Calculated properties

formula, symmetry, system, theory, remark, average electron effective mass [m_0]
WTeS, C2/m, "sheet, 1 layer", PBE+D3(BJ), -, 0.60
Cs3P2BrCl8, #12, -, r²SCAN, doubtful, 0.62
Ga2TeSe, P63mc, "sheet, 3 layers", r2SCAN+D3(BJ), doubtful, 0.16
IrSbS, #31, -, revPBE, -, 0.46